Simulation summary

- HfZrO4 (P-1), Li on Zr's site, an ordered alloy: HSE06 shortest Li–O bond length, q = +1 1.91 Å, lithium displacement from the lattice site in the +1 charge state 0.80 Å, shortest Li–O bond length, q = 0 1.91 Å, lithium displacement from the lattice site in the 0 charge state 0.58 Å, shortest Li–O bond length, q = -1 1.94 Å, lithium displacement from the lattice site in the -1 charge state 0.35 Å